Calculated properties

formula  symmetry  system  functional  remark  result
Ir  Fm-3m  Cu migration by the vacancy mechanism, on Ir's site, paired with a vacancy of Ir  PBEsol on r2SCAN geometries  not checked against measurements  migration barrier (in all three dimensions) 2.44 eV; top of the highest hop in which the guest moves (above the lowest guest-vacancy pair) 0.90 eV; solute-vacancy binding energy (positive if they attract) -0.04 eV
Si vacancy on Ni/Si-terminated fluorite NiSi2(331)  -  ideal cut, lowest-energy termination  RPBE  the same calculation in r2SCAN missed its lab check on pure metals' adatoms; this ideal face wouldn't be stable in equilibrium  migration barrier (along [-110]) 0.85 eV; migration barrier (across [-110]) 1.49 eV
CuAl2  I4/mcm  In migration by the vacancy mechanism, on Al's site, paired with a vacancy of Al  optB86b-vdW on r2SCAN geometries  not checked against measurements; activation energies built on it missed their lab check  migration barrier (within the (110) plane) 0.78 eV; upper bound on the migration barrier (in all three dimensions) 1.06 eV; top of the highest hop in which the guest moves (above the lowest guest-vacancy pair) 0.78 eV
diffusion of the Mo vacancy along the coincidence interface of tetragonal MoSi2(110) with Ru(0001)  -  matched at 7:19 surface cells, rotated by 4.2°, Ru strained by 1.6% and 1.3%  DFT (PBEsol)  the same calculation in r2SCAN missed its lab check; an idealized interface  migration barrier (along [-111]) 3.60 eV; migration barrier (in the plane, perpendicular to [-111]) 3.60 eV; migration barrier in the easiest direction minus the bulk's -2.03 eV; migration barrier in the easiest direction minus the bulk's, plus the segregation energy -3.56 eV
NiSi  Pnma  Ni-Si divacancy  DFT (PBEsol)  the same calculation in r2SCAN missed its lab check on diffusion in compounds  migration barrier (along a) 1.02 eV; activation energy of diffusion, formation plus migration (along a, stoichiometric crystal at 300 °C) 3.60 eV; migration barrier (along b) 0.77 eV; activation energy of diffusion, formation plus migration (along b, stoichiometric crystal at 300 °C) 3.35 eV
diffusion of the W self-interstitial along the (112)[1-10] symmetric tilt grain boundary in C11b WSi2  -  -  DFT (r2SCAN)  not checked against measurements; a path might leave an antisite behind  migration barrier (along [1-10]) 2.28 eV
Mo₂C  Pbcn, orthorhombic  vacancy-mediated aluminum diffusion, on Mo's site, paired with a vacancy of Mo, axes a < c < b  HSE06 on r2SCAN geometries  not checked against measurements; a hybrid on so coarse a k-mesh is unreliable in a metal; activation energies built on it missed their lab check  migration barrier (along [101]) 2.70 eV
Ta₂C  P-3m1, trigonal  nickel hopping between interstitial positions  PBEsol on r2SCAN geometries  not checked against measurements  migration barrier (within the (001) plane) 2.79 eV; upper bound on the migration barrier (in all three dimensions) 4.08 eV; solution energy at the highest saddle (against bulk Ni) 6.20 eV
adatom of silicon on the L12 Ni₃Si(111) surface terminated by both nickel and silicon  -  ideal cut  RPBE  the same calculation in r2SCAN missed its lab check on pure metals' adatoms; uses lower magnetic states in which it wasn't relaxed  migration barrier 0.64 eV; activation energy of diffusion, formation plus migration (stoichiometric crystal at 300 °C) 1.46 eV
Nb4N3  I4/mmm  Al migration by the interstitial mechanism  PBEsol on r2SCAN geometries  not checked against measurements  migration barrier (within the (001) plane) 3.21 eV; upper bound on the migration barrier (in all three dimensions) 4.53 eV; solution energy at the highest saddle (against bulk Al) 7.98 eV
beta-Ga2O3  C2/m  S migration by the interstitial mechanism, path: the lowest for long-range travel along one line, charge +2  DFT (PBEsol)  not checked against measurements  migration barrier 0.93 eV
CoSi₂  Fm-3m, cubic  silver hopping between interstitial positions  PBEsol on r2SCAN geometries  not checked against measurements; a lower path may be missing  migration barrier (in all three dimensions) 2.94 eV; solution energy at the highest saddle (against bulk Ag) 5.01 eV; migration barrier as a true interstitial, never resting on a host atom's site 3.43 eV